| Formula | Symmetry | Theory | Energy of formation [eV per atom] |
|---|---|---|---|
| ReNiP | Pnma | r2SCAN | -0.27 |